DFT results

At the r2SCAN level, Sb incorporated on the W sublattice (Sb_W) in N1 W1 (space group P6_3mc) (1 in every 18 substituted) shows a density of states within about 0.4 eV of the Fermi level of 0.491 states/eV per atom. According to LDA, a neutral native Ag interstitial (Ag_i) in Ag3 As1 S4 (space group P-43m) (32-atom supercell) has a density of states within about 0.4 eV of the Fermi level of 0.136 states/eV per atom. At the LDA level, Hf3ZrTi2N6 (space group P-1) shows a density of states within about 0.4 eV of the Fermi level of 0.369 states/eV per atom. At the optB88-vdW level, Ba2 Ge1 Si3 (space group Imm2) shows a density of states within about 0.4 eV of the Fermi level of 0.334 states/eV per atom. At the PBE level, B incorporated on the N sublattice (B_N) (next to 3 Hf and 3 Zr) in Hf2 N5 Ti1 Zr2 (space group R-3m) (doped with 20% boron) shows a density of states within about 0.4 eV of the Fermi level of 0.409 states/eV per atom. According to PBE, Li7Mg (space group P-6m2) has a density of states within about 0.4 eV of the Fermi level of 0.451 states/eV per atom. At the LDA level, Ta5VN6 (space group P-6) shows a density of states within about 0.4 eV of the Fermi level of 0.183 states/eV per atom. At the PBEsol level, Ga incorporated on the Ge sublattice (Ga_Ge) (next to 2 Ge and 2 Si) in C1 Ge4 Si7 (space group Cm) (doped with 25% gallium) shows a density of states within about 0.4 eV of the Fermi level of 0.157 states/eV per atom.